At the mBJ level, orthorhombic K₄Cu₂SbBi [#38] shows a conduction-band effective mass of 0.38 m0.
According to SCAN, IrGeSe [P21] (remark: doubtful) has a conduction-band effective mass of 1.23 m0.
At the r2SCAN level, hexagonal ordered Na₀.₇₅Li₀.₂₅BC [#187] (remark: doubtful: the gap is so narrow that the bands may be inverted) shows a conduction-band effective mass of 0.30 m0.
At the r2SCAN level, an isolated sheet of trigonal CoS₂O₆F₂ [#147] (2 layers) shows a conduction-band effective mass of 6.89 m0.
According to rev-vdW-DF2, monoclinic lithium thallium mercury telluride (LiTlHgTe₂) [#12] has a conduction-band effective mass of 0.18 m0.
According to AM05, tetragonal ordered Ba₀.₅Sr₀.₅Ca₂PSb [#107] has a conduction-band effective mass of 0.39 m0.
According to LDA, AgIBr2 [C2/m] (remark: doubtful: the gap is so narrow that the bands may be inverted) has a conduction-band effective mass of 0.40 m0.
At the r2SCAN+D3(BJ) level, tetragonal gallium telluride (Ga₂Te₅) [#87] shows a conduction-band effective mass of 0.19 m0.